- rhombohedral LN (space group R3c, no. 161), Cr_i center: r²SCAN (remark: this charge state isn't settled) nearest-neighbour distance dNN of Cr (neighbour: O), charge 0 2.03 Å